Simulation summary

L12 AuCu3 [Pm-3m], Cr substituting for Au, 1 in 8
functional: HSE06
remark: doubtful
net spin moment of the cell: 3.922 μB

Hf₃Ge₂ [P4/mbm, #127]
functional: r2SCAN+SOC
density of states within about 0.4 eV of the Fermi level: 0.606 states/eV per atom